Ra7BaPd2Te2 (space group P3m1) was studied in r2SCAN+rVV10, where its formation energy equals -0.81 eV/atom.

Within r²SCAN, MgBe7O8 (space group P3m1) is found to have a formation energy of -2.87 eV/atom.

B3AsSe2 (space group R3m) was studied in r2SCAN+rVV10, where its formation energy equals -0.15 eV/atom.

ScInSe2 (space group R-3m) was studied in r2SCAN+rVV10, where its formation energy equals -1.36 eV/atom.

MgNi2Pb (space group Fm-3m) was studied in r²SCAN, where its formation energy equals 0.02 eV/atom.

Al2Mo3N6 (space group P63/mcm) was studied in r2SCAN+rVV10, where its formation energy equals -1.04 eV/atom.

Mg3TiSn2N6 (space group Pmc21) was studied in r²SCAN, where its formation energy equals -0.81 eV/atom.

Within r2SCAN+U, NiMnIn2O6 (space group P21/c) is found to have a formation energy of -1.75 eV/atom.